compound, case, method, remark, ΔE‡ (from the adsorbed state) [eV], transition-state energy relative to the separated reactants [eV]
"OH-terminated α-cristobalite SiO₂(101), 4.9 single SiOH/nm²", "reaction O-WCl4* + N2H4 → O-WCl3(NHNH2)* + HCl (co-reactant's ligand exchange; following O-H* + WCl5 → O-WCl4* + HCl; the grafted W is bonded to one O and one OH of the surface), 1.63 nm² surface cell", HSE06-D3(BJ)//r2SCAN+rVV10 with a ωB97M-V cluster correction, r2SCAN+rVV10 missed its lab check on barriers; the saddle may be that of another motion, 1.30, -0.47